Calculated properties

SnAlLaCa (space group Amm2, orthorhombic); DFT-PBEsol; bulk modulus 50 GPa
Zn4SSe2Te (space group R3m, rhombohedral); PET-MAD-S 1.6 (machine-learned potential); bulk modulus 59 GPa
InCoY (space group C2/m, monoclinic); DFT-PBEsol; bulk modulus 84 GPa
MoLi2NaF6 (space group R-3, rhombohedral); SevenNet-l3i5 (machine-learned potential); bulk modulus 47 GPa